Q: What does r²SCAN give for an O atom (neighbours Ga at 1.92 Å (which has 4 O), In at 2.14 Å (4 O), In at 2.17 Å (6 O); 1.97 Å from the defect) at an O vacancy with one H 3.7 Å away (charge 0; as H on metal; the missing O was bonded to 1 In and 2 Ga; the metals nearest to the vacant site are In at 1.7 Å, Ga at 1.8 Å, In at 2.7 Å, Ga at 2.8 Å and Ga at 3.2 Å) in amorphous In-Ga-Zn oxide (In:Ga:Zn = 1:2:1) (remark: not checked against measurements; a learned potential made the glass; it may ionize in a larger cell; this form is never the stable one in HSE06)?
A: The Fermi contact coupling A_iso of ¹⁷O is -66.0 MHz, the oxygen-17 principal hyperfine parameter A of smallest magnitude is -50.0 MHz, the intermediate-magnitude ¹⁷O A-tensor principal component is -51.0 MHz and the principal ¹⁷O hyperfine coupling constant of largest magnitude is -96.0 MHz.

Task: estimate the HSE06 result for a Cr-for-Mg substitution (CrMg) in B1 magnesium monoxide (net magnetization 3 μB (q = +1), 4 μB (q = 0)) (remark: such values missed their lab check).
Answer: reorganization energy in charge state +1, from the optimized geometry of charge state 0 1.64 eV, electron–phonon coupling strength (Huang–Rhys factor) in charge state +1, from the geometry of charge state 0 23, effective harmonic phonon energy of the q = +1 potential energy curve in the +1/0 configuration coordinate diagram 66 meV, reorganization energy in charge state 0, from the optimized geometry of charge state +1 1.73 eV, electron–phonon coupling strength (Huang–Rhys factor) in charge state 0, from the geometry of charge state +1 25 and effective harmonic phonon energy of the q = 0 potential energy curve in the +1/0 configuration coordinate diagram 65 meV

Q: What does optB88-vdW//rev-vdW-DF2 give for the elementary step Al(CH3)2Cl2* + * → Al(CH3)2Cl* + Cl* on Ni2Al3(10-11) with Al termination (remark: this method puts whole depositions too far uphill)?
A: The energy of reaction with all species adsorbed separately is -0.27 eV.

Q: What does r²SCAN give for the Te-H pair (Te_As–H_i) in ZB gallium monoarsenide (charge 0, C3v symmetry, local vibrational mode: the 2nd highest of 2, a bend or wag of H across its bond to Ga, 2-fold degenerate)?
A: The harmonic vibrational frequency is 747 1/cm, the harmonic vibrational frequency (64-site supercell, single k-point) is 762 1/cm and the harmonic frequency with the defect's H replaced by D is 531 1/cm.

Task: estimate the RPBE-D3//r2SCAN+rVV10 result for BCl3 adsorbed on graphite(0001) (coverage 0.77 per nm², intact) (remark: not checked against measurements).
Answer: adsorption energy (negative if bound) -0.37 eV

Q: What does r2SCAN + Landauer transport give for Cl segregated to the Σ17 (530)[001] symmetrical tilt grain boundary in body-centered cubic W (substituted for W, areal solute concentration 1.14 atoms/nm²) (remark: this method missed its lab check on pure metals' clean boundaries; may not be converged)?
A: The RA_doped − RA_clean is -0.060 fΩ m², the area-specific resistance is 1.49 fΩ m², the average reflection probability R is 55.5 % and the ballistic Landauer conductance per unit area is 0.3732 ×10¹⁵ S/m².

Q: What does r²SCAN give for niobium monophosphide [I4_1md, No. 109] (NbAs structure, under uniaxial tensile stress along [001])?
A: The elastic strain energy per atom under a tensile strain of 15% is 193.6 meV/atom, the elastic strain energy per atom under a tensile strain of 17.5% is 254.2 meV/atom, the elastic strain energy per atom under a tensile strain of 20% is 320.6 meV/atom, the elastic strain energy per atom under a tensile strain of 22.5% is 391.7 meV/atom, the elastic strain energy per atom under a tensile strain of 25% is 466.8 meV/atom and the elastic strain energy per atom under a tensile strain of 27.5% is 544.8 meV/atom.

Q: What does r²SCAN give for an O atom (bonded to 3 Ga; 3.43 Å from the defect) at an O vacancy (charge +2; the missing O was bonded to 3 Ga; nearest metals Ga at 2.4 Å, Ga at 2.8 Å, Ga at 2.9 Å, Ga at 3.2 Å and Ga at 3.3 Å) in amorphous oxide with a metal composition of In:Ga:Zn = 1:4:1 (remark: such values missed their lab check; a learned potential made the glass; includes a lasting rearrangement of the glass)?
A: The ¹⁷O C_Q is 5.83 MHz and the asymmetry parameter of the nuclear quadrupole interaction is 0.32.

Q: What does HSE06 give for the Cd-Zn pair (CdGa–ZnGa) in wurtzite gallium mononitride [P6_3mc, No. 186] (lowest formation energy configuration for each q) (remark: not checked against measurements)?
A: The E(0/−1) - E_VBM is 0.43 eV, the shift per unit pressure of the (0/-1) defect level measured from the valence band edge, E_T − E_V is 1 meV/GPa and the pressure derivative of the (0/-1) level depth below the conduction-band minimum is 37 meV/GPa.

Task: estimate the HISS result for a Rh-for-Hf substitution (RhHf) in hafnium zirconate [Pc, No. 7] (total magnetic moment 1 μB for q = -4 and 0 μB for q = -5, metastable configuration at q = -5) (remark: it has rearranged away from the named sites; one charge is never the lowest (negative U); the host also self-traps holes; such values missed their lab check).
Answer: PL band width W(0 K) for hole capture by the -5 state 0.50 eV

Task: estimate the r2SCAN+rVV10 result for monolayer GaSe-type AlSe on a polar monolayer of CuInP2Se6 (√3×√3 on 1×1 cells, rotated by 30°, the polar layer strained to fit, the polar layer's dipole away from GaSe-type AlSe, which lies on its side without the Cu) (remark: not checked against measurements).
Answer: valence band offset (GaSe-type AlSe's edge minus the polar layer's) 0.034 eV, valence band edge of GaSe-type AlSe relative to the vacuum below the polar layer -5.653 eV, conduction band offset (GaSe-type AlSe's edge minus the polar layer's) 0.910 eV and conduction band edge of GaSe-type AlSe relative to the vacuum below the polar layer -3.444 eV

Q: What does B3LYP-D4/C-PCM give for the third transition state in the aqueous cleavage of the Ge-Ge bond of GeH2(OH)-GeH3 (a cluster model of germanium) by water (helped by NH3) (3 further explicit waters, etchant at 1 mol/L, associative path; at this point: H transfer)?
A: The Ge–Ge distance to the leaving group is 4.162 Å and the abs(ν_imag) is 1374 1/cm.